Computed values

According to PW91, orthorhombic potassium niobate has a computed band gap of 1.99 eV.

According to WC, Sc2InBN4 (space group P3m1) has a mean electron mass of 0.23 m_e.

According to DFT (LDA), TlAlSe2 (space group I4/mcm) has a bulk modulus of 39 GPa.

At the DFT (LDA) level, ordered Zr₀.₆Hf₀.₄O₂ (space group C2/m) shows a computed band gap of 3.34 eV.

At the DFT-PBEsol level, ordered CdS₀.₂₅Se₀.₇₅ (space group P4/mmm) shows a volume of 21.6 Å³/atom.

At the DFT-PBE level, B2 ruthenium monosilicide (-1% biaxial strain in the (001) plane) (remark: doubtful: the k-mesh, or the interpolation on it, may be too coarse) shows a density of states within about 0.2 eV of the Fermi level of 0.134 states/eV per atom.

At the rev-vdW-DF2 level, MgSnZn2O4 (space group Cm) (+1.5% uniaxial strain along [001]) shows a longest distance from Sn to its first shell of neighbours of 2.323 Å and a mean transverse strain of -0.431 %.

At the PBE+D3(BJ) level, In₈Te₂Se₃S₃ (space group P3m1) (-0.8% uniaxial strain along [1-100]) shows a mean transverse strain of 0.216 %.

According to DFT-PBEsol, Ti₂WNbO₈ (space group P2/m) (-1% biaxial strain in the (010) plane) has a volume of 10.8 Å³/atom.

According to HSE06@PBE, ordered Ga₀.₈₇₅Al₀.₁₂₅Sb (space group Pmm2) (-2.4% biaxial strain in the (001) plane, other dimensions held) has a computed smallest direct gap of 1.074 eV.

According to rev-vdW-DF2, VZr₃C₄ (space group Pm3̄m) has an energy of formation of -0.72 eV/atom.

According to DFT (LDA), NiMnP (space group P6̄2m) (+3% biaxial strain in the (0001) plane) has a computed band gap of 0.00 eV.